{"formula": "ErSeF", "sg": "Pnma", "xc": "r²SCAN", "mean Bader charge (Er) [e]": 2.10, "mean Bader charge (Se) [e]": -1.29, "mean Bader charge (F) [e]": -0.82}
{"formula": "Ag3GeCl2F6", "sg": "C2/m", "xc": "HSE", "sizes of the largest moments within atomic spheres (Ag) [μB]": 0.38, "sizes of the largest moments within atomic spheres (Cl) [μB]": 0.13}
{"formula": "Ca3Cu2In3", "sg": "C2/m", "xc": "r²SCAN", "states at the Fermi level per eV per atom of its element (Ca 3d)": 0.37, "states at the Fermi level per eV per atom of its element (Cu 3d)": 0.11, "states at the Fermi level per eV per atom of its element (In 5s)": 0.049, "states at the Fermi level per eV per atom of its element (In 5p)": 0.67}
{"formula": "SrYAuTeSe2", "sg": "Cmcm", "xc": "r²SCAN+rVV10", "nearest neighbours (Au–Se) [Å]": 2.61, "nearest neighbours (Au–Te) [Å]": 2.77, "nearest neighbours (Y–Se) [Å]": 2.91, "nearest neighbours (Sr–Se) [Å]": 3.20}
{"formula": "Rh2Ir", "sg": "P-3m1", "xc": "r²SCAN", "electrons per atom (filled shells, Rh 4d)": 8.1, "band centre from the Fermi level (filled shells, Rh 4d) [eV]": -3.18, "electrons per atom (filled shells, Ir 5d)": 7.8, "band centre from the Fermi level (filled shells, Ir 5d) [eV]": -3.87}
{"formula": "TiZn16", "sg": "Cmcm", "xc": "r²SCAN", "calculated band gap [eV]": 0.00}
{"formula": "whewellite (CaC2O4·H2O)", "xc": "r²SCAN+rVV10", "electron density of states mass [m_e]": 6.1, "effective density of conduction states at 300 K [per cm³]": 3.8e+20, "distance to the next conduction band [eV]": 0.00, "hole mass [m_e]": 5.9, "hole density of states mass [m_e]": 8.5, "effective density of valence states at 300 K [per cm³]": 6.2e+20}
{"formula": "K2ZnHfO4", "sg": "I-4", "xc": "r²SCAN", "energy above hull [meV/atom]": 55, "cohesive energy [eV/atom]": 5.01, "density [g/cm³]": 4.72, "formation energy with spin-orbit coupling [eV/atom]": -2.395}
{"formula": "CeRu2B2", "sg": "Fddd", "xc": "r²SCAN", "electrons per atom (filled shells, B 2p)": 2.3, "band centre from the Fermi level (filled shells, B 2p) [eV]": -3.33}
{"formula": "MgZrPt6", "sg": "P4/mmm", "xc": "r²SCAN", "interband ε2 (3 eV)": 21, "interband ε2 (5 eV)": 8.9}
{"formula": "La3GaSb", "sg": "P2_1/m", "xc": "r²SCAN+rVV10", "elastic constant (C44) [GPa]": 31.7, "elastic constant (C55) [GPa]": 22.8, "elastic constant (C66) [GPa]": 45.2, "elastic constant (C15) [GPa]": 6.2, "elastic constant (C25) [GPa]": 6.9, "elastic constant (C35) [GPa]": 2.8}
{"formula": "Ba2Ag4AuZn3", "sg": "P-4m2", "xc": "r²SCAN", "electrons per atom (filled shells, Zn 3d)": 10, "band centre from the Fermi level (filled shells, Zn 3d) [eV]": -7.50}
{"formula": "CoCrTe6", "sg": "R-3", "xc": "HSE", "calculated band gap [eV]": 0.00}
{"formula": "NbW2Mo3", "sg": "Imma", "xc": "r²SCAN", "permittivity at 633 nm (ε1)": -1.3, "permittivity at 633 nm (ε2)": 28}
{"formula": "Sr8Cu4Mn6O15S4", "sg": "C2/m", "xc": "r²SCAN", "mean Bader basin volume (Sr) [Å³]": 16.1, "mean Bader basin volume (Cu) [Å³]": 12.5, "mean Bader basin volume (Mn) [Å³]": 8.8, "mean Bader basin volume (O) [Å³]": 12.8, "mean Bader basin volume (S) [Å³]": 23.0}
{"formula": "CaFe2B6", "sg": "Immm", "xc": "r²SCAN", "elastic constant (C11) [GPa]": 433, "elastic constant (C12) [GPa]": 105, "elastic constant (C13) [GPa]": 68.8, "elastic constant (C22) [GPa]": 302, "elastic constant (C23) [GPa]": 145, "elastic constant (C33) [GPa]": 477}
{"formula": "VFe3Si2", "sg": "P-3m1", "xc": "r²SCAN", "log moment slope with log volume": 4.11, "hydrostatic bulk modulus [GPa]": 239}
{"formula": "InTe5", "sg": "Cm", "xc": "r²SCAN+rVV10", "states at the Fermi level [per eV per atom]": 0.62}
{"formula": "Li4CaYb2As2P2", "sg": "Immm", "xc": "r²SCAN", "nearest neighbours (P–P) [Å]": 2.43, "nearest neighbours (Li–As) [Å]": 2.55, "nearest neighbours (Yb–P) [Å]": 2.97, "nearest neighbours (Ca–As) [Å]": 3.01}
{"formula": "C8H7BF4O2Si", "sg": "P-1", "xc": "r²SCAN + spin-orbit coupling", "valence spin splitting [meV]": 0.00, "valence spin splitting coefficient α [eV Å]": 0.00, "conduction spin splitting [meV]": 0.00, "conduction spin splitting coefficient α [eV Å]": 0.00}
{"formula": "Ta3WIr4", "sg": "Pmmm", "xc": "r²SCAN", "interband ε2 (3 eV)": 25, "interband ε2 (5 eV)": 14}
{"formula": "Zr-umbite (K2ZrSi3O9·H2O)", "xc": "r²SCAN", "elastic constant (C11) [GPa]": 96.0, "elastic constant (C12) [GPa]": 16.3, "elastic constant (C13) [GPa]": 24.6, "elastic constant (C22) [GPa]": 80.0, "elastic constant (C23) [GPa]": 18.9, "elastic constant (C33) [GPa]": 144}
{"formula": "W3P", "sg": "I-42m", "xc": "r²SCAN", "mean interband ε2 from 800 to 2500 nm": 60}
{"formula": "CaMgBi", "sg": "I4/mmm", "xc": "r²SCAN+rVV10", "volume [Å³ per atom]": 27.9}
{"formula": "Cs2ZnTeS", "sg": "P2_1/m", "xc": "r²SCAN + spin-orbit coupling", "valence spin splitting [meV]": 0.00, "valence spin splitting coefficient α [eV Å]": 0.00, "conduction spin splitting [meV]": 0.00, "conduction spin splitting coefficient α [eV Å]": 0.00}
{"formula": "LiAgSr2Br6", "sg": "R3", "xc": "r²SCAN+rVV10", "volume [Å³ per atom]": 30.4}
{"formula": "YGe", "sg": "Pnma", "xc": "r²SCAN", "permittivity at 633 nm (ε1)": 9.6, "permittivity at 633 nm (ε2)": 13}
{"formula": "NbNi2Rh6", "sg": "C2/m", "xc": "r²SCAN", "mean Bader charge (Nb) [e]": 1.46, "mean Bader charge (Ni) [e]": 0.05, "mean Bader charge (Rh) [e]": -0.26}
{"formula": "GdSc2Se4", "sg": "P2/m", "xc": "r²SCAN+rVV10", "nearest neighbours (Sc–Se) [Å]": 2.67, "nearest neighbours (Gd–Se) [Å]": 2.83}
{"formula": "Ca2Ir3CuGe4", "sg": "P-4m2", "case": "Mössbauer hyperfine parameters of 193Ir", "xc": "r²SCAN", "mean isomer shift against Ir metal [mm/s]": 0.69}
{"formula": "LiSnSbCl6", "sg": "P312", "xc": "r²SCAN+rVV10 shifted to the HSE06 gap", "onset of direct absorption at 1 per μm [eV]": 3.11, "calculated onset above band gap [eV]": 0.32, "onset of direct absorption at 10 per μm [eV]": 3.55, "direct absorption at 589 nm [per μm]": 0.00, "efficiency of an ideal solar cell 0.5 μm thick by direct absorption [%]": 3.1}
{"formula": "BaIn2Al2", "sg": "I4/mmm", "xc": "r²SCAN", "nearest neighbours (Al–Al) [Å]": 2.63, "nearest neighbours (In–Al) [Å]": 2.87, "nearest neighbours (Ba–Al) [Å]": 3.65}